C2MoN2Nb3 (#156) / r2SCAN / density: 8.114 g/cm³ / mean distance to the nearest neighbour: 2.202 Å / lattice constant a: 2.966 Å / lattice constant c: 11.46 Å / mean distance from the Mo site to its 6 nearest neighbours: 2.183 Å
GaGeSb (#164) / PBEsol / bulk modulus: 54 GPa
Al2BiGa2P3 (#156) / HSE06 / density of states within about 0.2 eV of the Fermi level: 0.095 states/eV per atom
BaPtPb3 (I4mm) / optPBE-vdW / volume: 31 Å³ per atom
AgAlCu2 (#119) / EAM (force field) / volume: 15 Å³ per atom
1T-Se2Ta / r2SCAN+D3(BJ) (remark: without LO-TO splitting) / top optical phonon: 269 cm⁻¹
ordered GaAs0.8Sb0.2 (#119) / PBEsol (remark: doubtful: the gap is so narrow that the bands may be crossed or inverted) / calculated band gap: 0.1 eV
tetragonal C2Y (#139), -1% biaxial strain in the (001) plane / HISS (remark: without LO-TO splitting) / top optical phonon: 1778 cm⁻¹
YCuSnSe3 (Ama2) / PBEsol / energy of formation: -1.0 eV per atom
BCZr2 (#38) / HSE06 / transverse speed of sound in a polycrystal: 4.879 km/s / elastic Debye temperature: 689.2 K
FeGe2 (I4/mcm), +0.8% biaxial strain in the (110) plane / LDA / net moment: 0.4 μB per atom
Cs2Na2SeTe (#99) / PET-MAD-S 1.6 (machine-learned potential) / volume: 37 Å³ per atom